r2SCAN run on amorphous InGaZnO4 (cooled at 270 K/ps), O atom (bonded to 1 In and 2 Ga at 1.84 to 2.12 Å), defect-free, quenched sample 3 (remark: such values missed their lab check; a learned potential made the glass) finished: oxygen-17 quadrupolar coupling C_Q = 5.12 MHz, quadrupolar asymmetry = 0.60
transition-state theory on HSE06-D3(BJ)//r²SCAN+rVV10 run on methylated amorphous SiO2 (a model of SiOCH), with 2.8 Si-CH3 and 1.4 OH per nm², carrying the product of O-H* + Ru(PhEt)(Et-chd) → O-Ru(PhEt)(Et-chd·H)*, reaction Ru(PhEt)(Et-chd·H)* + H2 → RuH(PhEt)(Et-chd·H)* + H* (with that H on an atom that held the fragment), 1.45 nm² cell, gas at 10 Pa (remark: not checked against measurements; a by-product's leaving isn't counted; a lower path may exist; a product has no bond to the surface, and might desorb; one patch of a glass that a learned potential made; other bonds change too; the product can fall back, so it assumes a further step that takes 1 s; the slab may have a lower form) finished: log10 of the net rate per site in s⁻¹ at 150 °C, for this reaction in the absence of competing ones = -10.9, log10 of the net rate per site in s⁻¹ at 250 °C, for this reaction in the absence of competing ones = -8.2, log10 of the net rate per site in s⁻¹ at 350 °C, for this reaction in the absence of competing ones = -6.4, log10 of the net rate per site in s⁻¹ at 450 °C, for this reaction in the absence of competing ones = -5.9